Simulation summary

r2SCAN+U gives the (001) surface plane of Mg2 O4 V1 (I41/amd, tetragonal) (top layer a half layer of Mg2O4, then V and Mg2O4) a site-projected magnetic moment of the outermost V atoms of 0.01 μB.
r2SCAN+U gives the (121) surface plane of DyFeO3 orthoferrite (top layer O, then 2 O, O and O) (remark: 4f moments left out) a site-projected magnetic moment of the outermost Fe atoms of 3.75 μB.
r²SCAN gives the (100) surface of Y5Al (P4/mmm) (ending in half a plane of Y over Y2Al) a site-projected magnetic moment of the outermost Y atoms of 0.20 μB.
r2SCAN+U gives the (001) surface plane of Al1 Fe1 Mg1 O4 (P4122, tetragonal) (top layer a half layer of Mg, then O) a site-projected magnetic moment of the outermost Fe atoms of 3.87 μB.
r²SCAN predicts that the (100) surface plane of Cu3 O5 Sr2 (Cmmm, orthorhombic) (top layer Cu3 O5 Sr2, then Cu3 O5 Sr2) has a site-projected magnetic moment of the outermost Cu atoms of 0.44 μB.
r²SCAN predicts that the (111) surface plane of Fe1 Ru2 Ta1 (Fm-3m, cubic) (top layer a half layer of Fe, then Ru) has a site-projected magnetic moment of the outermost Fe atoms of 3.34 μB and a site-projected magnetic moment of the outermost Ru atoms of 0.67 μB.
r2SCAN+rVV10 predicts that the (110) surface plane of Cr4 Ge1 Te8 (F-43m, cubic) (top layer Te (out of CrTe2), then CrTe (out of CrTe2) and Cr2GeTe4) has a site-projected magnetic moment of the outermost Cr atoms of 3.22 μB.
r²SCAN gives the (110) surface plane of Co8 Ru1 S8 (Fm-3m, cubic) (top layer a half layer of Co4S4, then Co4RuS4 and Co4S4) a site-projected magnetic moment of the outermost Co atoms of 1.78 μB.
r²SCAN gives the (01-11) surface plane of C1 N2 O2 Yb2 (P-3m1, trigonal) (top layer O, then N) a site-projected magnetic moment of the outermost Yb atoms of 0.91 μB.
r²SCAN predicts that the (001) surface plane of Ca1 Mn1 Sn1 (P4/nmm, tetragonal) (top layer Ca, then Sn) has a site-projected magnetic moment of the outermost Mn atoms of 4.12 μB.
r²SCAN predicts that the (112) surface plane of B4 Mn3 (Immm, orthorhombic) (top layer B, then MnB) has a site-projected magnetic moment of the outermost Mn atoms of 2.83 μB.
r2SCAN+U gives the (12-1) surface plane of Ca2 Mn1 O6 V1 (P21/m, monoclinic) (top layer a half layer of O, then a half layer of O and O) a site-projected magnetic moment of the outermost Mn atoms of 3.05 μB.